{"compound": "AlBe₃AgO₅", "space_group": "No. 160", "method": "r2SCAN", "energy relative to the most stable decomposition products [meV atom⁻¹]": 28, "E_coh [eV atom⁻¹]": 5.84}
{"compound": "Mn₂MgLiGeAs", "space_group": "No. 99", "method": "r2SCAN", "energy relative to the most stable decomposition products [meV atom⁻¹]": 86, "E_coh [eV atom⁻¹]": 3.20}
{"compound": "Ti2Nb3W5Si8N22", "space_group": "P-6m2", "method": "r2SCAN", "energy relative to the most stable decomposition products [meV atom⁻¹]": 28, "E_coh [eV atom⁻¹]": 6.45, "N(EF) [per eV per atom]": 0.13}
{"compound": "Ir₉In₇S₂₄", "space_group": "No. 12", "method": "r²SCAN+rVV10", "energy relative to the most stable decomposition products [meV atom⁻¹]": 53, "E_coh [eV atom⁻¹]": 4.57}
{"compound": "AlTi4Si2N8", "space_group": "R3m", "method": "r2SCAN", "energy relative to the most stable decomposition products [meV atom⁻¹]": 78, "N(EF) [per eV per atom]": 0.21}
{"compound": "K₁₀SnP₄O₁₆", "space_group": "No. 1", "method": "r²SCAN+rVV10", "energy relative to the most stable decomposition products [meV atom⁻¹]": 15}
{"compound": "Sn₃In₈Zn₃N₁₄", "space_group": "No. 4", "method": "r²SCAN+rVV10", "energy relative to the most stable decomposition products [meV atom⁻¹]": 9}
{"compound": "Bi₂O₉Se₂", "space_group": "No. 12", "method": "r2SCAN", "energy relative to the most stable decomposition products [meV atom⁻¹]": 22}
{"compound": "ZnTl₂Te₂", "space_group": "No. 72", "method": "r2SCAN", "remark": "with spin-orbit coupling", "energy relative to the most stable decomposition products [meV atom⁻¹]": 53}
{"compound": "Bi₅Sb₃C₆H₁₂Te₁₀Cl₄", "space_group": "No. 1", "method": "rev-vdW-DF2", "remark": "with spin-orbit coupling", "energy relative to the most stable decomposition products [meV atom⁻¹]": 31}
{"compound": "VBO₄", "space_group": "No. 152", "method": "r²SCAN+U", "energy relative to the most stable decomposition products [meV atom⁻¹]": 6}
{"compound": "MgYbSr₂Si₂O₈", "space_group": "No. 14", "method": "r2SCAN", "remark": "with spin-orbit coupling", "energy relative to the most stable decomposition products [meV atom⁻¹]": 41}
{"compound": "In7Se2S7", "space_group": "C2/m", "method": "r²SCAN+rVV10", "energy relative to the most stable decomposition products [meV atom⁻¹]": 56, "N(EF) [per eV per atom]": 0.21}
{"compound": "AlIrSi", "space_group": "No. 41", "method": "r2SCAN", "energy relative to the most stable decomposition products [meV atom⁻¹]": -95}
{"compound": "Be₂Ni₂P", "space_group": "No. 156", "method": "r2SCAN", "energy relative to the most stable decomposition products [meV atom⁻¹]": 19, "N(EF) [per eV per atom]": 0.22}
{"compound": "ordered Mg₀.₂₅Zn₀.₇₅Sb", "space_group": "No. 4", "method": "r2SCAN", "energy relative to the most stable decomposition products [meV atom⁻¹]": 29}